Computed values

| Formula | Symmetry | Method | Remark | Volume [Å³/atom] |
|---|---|---|---|---|
| NiAl7 | No. 187 | EAM (force field) | doubtful: it relaxed to a cell whose proportions differ from the given one's by over 8% | 16 |